Calculated properties

| Formula | Case | Method | Remark | Result |
|---|---|---|---|---|
| SiI2N(CH3)2 adsorbed on Si-terminated tetragonal MoSi2(112) | - | rev-vdW-DF2 | - | adsorbate net charge from Bader charge analysis -0.48 e; Δφ on adsorption at 1.24 nm² per adsorbate -0.53 eV; highest unscaled harmonic adsorbate frequency ω<sub>max</sub> 3048 cm^-1 |
| BCl on Ru(0001) | - | rev-vdW-DF2 | - | adsorbate net charge from Bader charge analysis -0.08 e; Δφ on adsorption at 1.02 nm² per adsorbate 0.14 eV; highest unscaled harmonic adsorbate frequency ω<sub>max</sub> 860 cm^-1 |
| NH2NH adsorbed on Rh(211) | - | rev-vdW-DF2 | - | adsorbate net charge from Bader charge analysis -0.17 e; Δφ on adsorption at 1.07 nm² per adsorbate -0.89 eV; highest unscaled harmonic adsorbate frequency ω<sub>max</sub> 3371 cm^-1 |
| atomic H adsorbed on Ir(111) precovered with 1.2 (EtCp) per nm² | 1.61 nm² cell | rev-vdW-DF2 | - | adsorbate net charge from Bader charge analysis -0.14 e; adsorbate-induced work function change -0.02 eV; highest unscaled harmonic adsorbate frequency ω<sub>max</sub> 1127 cm^-1 |
| Si<sub>2</sub>Cl<sub>6</sub> bound to hydroxylated monoclinic ZrO<sub>2</sub>(-111), areal density of bridging OH 4.5/nm² | molecular adsorption, coverage 0.75 nm⁻² | r2SCAN+rVV10 | partly dissociated, with a bond stretched by over 18%; a bond of the surface opens | Q<sub>Bader</sub>(adsorbate), net 0.08 e; vacuum level shift ΔE<sub>vac</sub> due to adsorption 1.16 eV |
| tricarbonyl(1,3-cyclohexadiene)ruthenium adsorbed on bare Co(0001) | coverage 1.19 per nm², intact | r2SCAN+rVV10 | - | Q<sub>Bader</sub>(adsorbate), net -1.63 e; work function shift upon adsorption -1.08 eV; modulus of the adsorbate's Hirshfeld-projected spin magnetic moment 0.40 μB |
| O(ads) on Mo(110) with an existing (CH<sub>3</sub>)<sub>3</sub>CN coverage of 1.7 nm⁻² | A = 1.75 nm² | rev-vdW-DF2 | - | adsorbate net charge from Bader charge analysis -1.09 e; adsorbate-induced work function change 0.00 eV; highest unscaled harmonic adsorbate frequency ω<sub>max</sub> 479 cm^-1 |
| Al-terminated γ-TiAl(110) surface with adsorbed Al(CH<sub>3</sub>CH(CH<sub>3</sub>)O)(C<sub>2</sub>H<sub>5</sub>) | - | rev-vdW-DF2 | - | adsorbate net charge from Bader charge analysis -0.51 e; Δφ on adsorption at 1.37 nm² per adsorbate -0.44 eV; highest unscaled harmonic adsorbate frequency ω<sub>max</sub> 3015 cm^-1 |
| PCl3 adsorbed on hydroxylated anatase TiO2(001), with 4.7 terminal OH per nm² | coverage 0.78 per nm², intact | r2SCAN+rVV10 | the real surface's reconstruction is left out | Q<sub>Bader</sub>(adsorbate), net 0.02 e; vacuum level shift ΔE<sub>vac</sub> due to adsorption 0.06 eV |
| MoCl<sub>5</sub> on Si(111) terminated by one H atom per surface Si atom | molecular adsorption, coverage 0.87 nm⁻² | r2SCAN+rVV10 | the gap nearly closes, so it's sensitive to the cell and method | Q<sub>Bader</sub>(adsorbate), net -0.29 e; vacuum level shift ΔE<sub>vac</sub> due to adsorption 0.92 eV; modulus of the adsorbate's Hirshfeld-projected spin magnetic moment 1.29 μB |
| BuOH adsorbed on amorphous SiO2 with 4.1 F per nm² | molecular adsorption, coverage 0.69 nm⁻² | r2SCAN+rVV10 | one small patch, and a learned potential made the glass; the surface is metastable, as it has a lower form | Q<sub>Bader</sub>(adsorbate), net 0.02 e; vacuum level shift ΔE<sub>vac</sub> due to adsorption -0.21 eV |
| SiH4 adsorbed on bare TiC(100) | coverage 0.82 per nm², intact | r2SCAN+rVV10 | at best metastable, as a reacted form is lower in r2SCAN+rVV10 | Q<sub>Bader</sub>(adsorbate), net 0.09 e; work function shift upon adsorption 0.24 eV |
| BuNH2 adsorbed on bare Cu2O(111) | molecular adsorption, coverage 0.81 nm⁻² | r2SCAN+rVV10 | - | Q<sub>Bader</sub>(adsorbate), net 0.13 e; vacuum level shift ΔE<sub>vac</sub> due to adsorption -0.88 eV |
| NH3 adsorbed on bare InAs(110) | coverage 0.64 per nm², intact | r2SCAN+rVV10 | - | Q<sub>Bader</sub>(adsorbate), net 0.08 e; vacuum level shift ΔE<sub>vac</sub> due to adsorption -0.41 eV |
| SiMe3(NEt2) adsorbed on W(110), with half a layer of O in threefold hollows (2×1) | coverage 0.88 per nm², intact | r2SCAN+rVV10 | - | Q<sub>Bader</sub>(adsorbate), net 0.13 e; work function shift upon adsorption -0.81 eV |
| Si<sub>2</sub>Cl<sub>6</sub> on hydroxylated α-Al<sub>2</sub>O<sub>3</sub>(0001) with 15.3 bridging OH per nm² | molecular adsorption, coverage 0.73 nm⁻² | r2SCAN+rVV10 | partly dissociated, with a bond stretched by over 18%; a bond of the surface opens | Q<sub>Bader</sub>(adsorbate), net 0.03 e; vacuum level shift ΔE<sub>vac</sub> due to adsorption 1.72 eV |
| SiH<sub>2</sub>N(CH<sub>3</sub>)<sub>2</sub> on Si-terminated CoSi<sub>2</sub>(111) | - | rev-vdW-DF2 | - | adsorbate net charge from Bader charge analysis -0.13 e; Δφ on adsorption at 1.12 nm² per adsorbate -0.88 eV; highest unscaled harmonic adsorbate frequency ω<sub>max</sub> 3045 cm^-1 |
| RuCp2 adsorbed on bare Ta(110) | coverage 0.81 per nm², intact | r2SCAN+rVV10 | partly dissociated, with a bond stretched by over 18% | Q<sub>Bader</sub>(adsorbate), net -2.54 e; work function shift upon adsorption -1.45 eV |
| AlMe3 adsorbed on amorphous InGaZnO4 with 6.9 OH per nm² | molecular adsorption, coverage 0.86 nm⁻² | r2SCAN+rVV10 | one small patch, and a learned potential made the glass; the surface is metastable, as it has a lower form; at best metastable, as a reacted form is lower in r2SCAN+rVV10 | Q<sub>Bader</sub>(adsorbate), net 0.05 e; vacuum level shift ΔE<sub>vac</sub> due to adsorption 0.56 eV |
| CF2 adsorbed on bare Si0.5Ge0.5(100), with buckled dimers (p(2×2)) | coverage 0.82 per nm², intact | r2SCAN+rVV10 | one random arrangement of the alloy | Q<sub>Bader</sub>(adsorbate), net -0.93 e; vacuum level shift ΔE<sub>vac</sub> due to adsorption 0.16 eV |
| NF3 adsorbed on bare AlN(10-10) | coverage 1.08 per nm², intact | r2SCAN+rVV10 | at best metastable, as a reacted form is lower in r2SCAN+rVV10 | Q<sub>Bader</sub>(adsorbate), net -0.06 e; vacuum level shift ΔE<sub>vac</sub> due to adsorption -0.40 eV |
| W(NtBu)2(NMe2)2 adsorbed on TiN(111), with a full layer of NH in the places of the next N | molecular adsorption, coverage 0.68 nm⁻² | r2SCAN+rVV10 | an idealized termination | Q<sub>Bader</sub>(adsorbate), net 0.00 e; work function shift upon adsorption -0.02 eV |
| cyclo-CH(SiCl<sub>2</sub>)CHCHCHCH adsorbed on the Ni/Si-terminated NiSi(111) surface | - | rev-vdW-DF2 | - | adsorbate net charge from Bader charge analysis -2.11 e; Δφ on adsorption at 1.16 nm² per adsorbate -0.38 eV; highest unscaled harmonic adsorbate frequency ω<sub>max</sub> 3012 cm^-1 |
| atomic chlorine adsorbed on the clean (110) facet of Cu | coverage of 0.93 nm⁻² | r2SCAN+rVV10 | - | Q<sub>Bader</sub>(adsorbate), net -0.57 e; work function shift upon adsorption 0.31 eV; modulus of the adsorbate's Hirshfeld-projected spin magnetic moment 0.00 μB |